La3Rh3Ga8 intermetallic (space group C2/m) by r2SCAN -> bare conduction-electron plasma energy E_p 2.80 eV, lowest bare plasma energy over all polarisations 1.94 eV, position of the lowest plasmon resonance 13.75 eV, −ε_1/ε_2 at 633 nm 0.05, percentage of solar radiation absorbed by an opaque slab 42 %, luminous transmittance of a 10 nm thick film 22 %
inverse perovskite Sm3InN by r2SCAN -> bare conduction-electron plasma energy E_p 3.24 eV, position of the lowest plasmon resonance 0.69 eV, interband transition threshold 0.91 eV, spectral width of the transmission window above the plasmon 0.22 eV, percentage of solar radiation absorbed by an opaque slab 50 %, luminous transmittance of a 10 nm thick film 22 %
V6RhCu intermetallic (space group Pm-3) by r2SCAN -> bare conduction-electron plasma energy E_p 2.98 eV, position of the lowest plasmon resonance 10.98 eV, −ε_1/ε_2 at 633 nm 0.29, percentage of solar radiation absorbed by an opaque slab 32 %, luminous transmittance of a 10 nm thick film 13 %, average interband ε₂ between 800 and 2500 nm 71
Ag12InAl3 (space group P4/mmm) by r2SCAN -> bare conduction-electron plasma energy E_p 8.06 eV, lowest bare plasma energy over all polarisations 7.94 eV, −ε_1/ε_2 at 633 nm 1.5, percentage of solar radiation absorbed by an opaque slab 19 %, luminous transmittance of a 10 nm thick film 36 %, bandwidth of hyperbolic dispersion 0.00 eV